1. Hg₃InBr₃Cl₃ in R3̄: r²SCAN+rVV10 mass per unit volume 5.86 g/cm³, energy relative to competing phases 92 meV per atom, atomisation energy per atom 2.11 eV per atom
2. Gd2CrO4 in Cmce: r²SCAN+U largest local moment 6.84 μB, saturation magnetic polarisation J_s 0.00 T, ferromagnetic stabilization energy relative to the lowest competing magnetic order -29 meV per magnetic atom
3. K₄CaEuTe₄ in I222: GGA-PBE magnetization M 0.70 μB per atom
4. MnFeAs in P4/nmm: GGA-PBE ΔE_f -0.16 eV per atom
5. Na₂Si₂O₅ (sodium disilicate) in Ccc2: r²SCAN ΔE_f -2.71 eV per atom; vs expt.: Na2Si2O5 (SOL-A): formation enthalpy -590.36 kcal/mol, or -2.8445 eV/atom (298 K)
6. Cs₂TlYI₆ in Fm3̄m: HSEsol calculated energy gap 3.73 eV
7. RhTe₈ in R3̄: r²SCAN+rVV10 mass per unit volume 6.67 g/cm³, atomisation energy per atom 2.85 eV per atom, density of states at the Fermi level 0.505 per eV per atom
8. CuMn₂InTe₄ in I4̄2m: HSE calculated energy gap 1.84 eV
9. CuFe₂O₄ (copper ferrite) in P2₁/m: r²SCAN+rVV10 largest local moment 3.72 μB, saturation magnetic polarisation J_s 0.16 T, ferromagnetic stabilization energy relative to the lowest competing magnetic order -196 meV per magnetic atom; vs expt.: CuFe2O4 (phase not stated): saturation magnetisation 0.17 T (saturation)
10. KNi₂Sn₂ in I4/mmm: r²SCAN magnetization M 0.00 μB per atom
11. Ca₂LaP₂ in I4mm: r²SCAN V/N 30.9 Å³ per atom
12. K₄PdSn₄ in F4̄3m: GGA-PBE ΔE_f -0.16 eV per atom
13. ErIrPtSi₂ in P4/nmm: GGA-PBE shear modulus μ 70 GPa, Young's modulus 186 GPa
14. ThNi₂Si₂ in I4/mmm: r²SCAN mass per unit volume 8.54 g/cm³, energy relative to competing phases 14 meV per atom, atomisation energy per atom 5.77 eV per atom, density of states at the Fermi level 0.51 per eV per atom; vs expt.: density 8.49 g/cm³ (ThCr2Si2 type, X-ray density, X-ray diffraction)
15. Rb₂Hg₂Te₃ in I4/mmm, non-spin-polarized: HSEsol calculated energy gap 0.00 eV
16. SrHf(BO₃)₂ in R3̄: G0W0 with the Bethe-Salpeter equation (from r²SCAN) lowest zero-momentum exciton energy E_X (G0W0/BSE) 7.06 eV, calculated binding energy of the exciton associated with the optical gap 1.19 eV